First-principles data

compound	symmetry	theory	remark	migration barrier for O by vacancies along the easiest path, by HSE06 [eV]
Y$_2$FeCrO$_6$	P2$_1$/c	a search for hops corrected in HSE06 (with a learned potential, which alone relaxed some or all structures)	here with no correction for the supercell's size	0.78